First-principles data

| compound | system | method | remark | quadrupole coupling C_Q of ¹⁷O [MHz] |
|---|---|---|---|---|
| amorphous InGaZnO4 of low density (5.53 g/cm³) | O atom (bonded to 2 Ga and 1 Zn; 3.20 Å from the defect) at an O vacancy holding one H (charge +1; as H on metal; the missing O was bonded to 1 In, 1 Ga and 2 Zn; nearest metals Ga at 1.9 Å, Zn at 2.0 Å, In at 2.3 Å, Zn at 2.6 Å and Ga at 3.5 Å) | HSE06 on r2SCAN geometries | such values missed their lab check; a learned potential made the glass | 5.14 |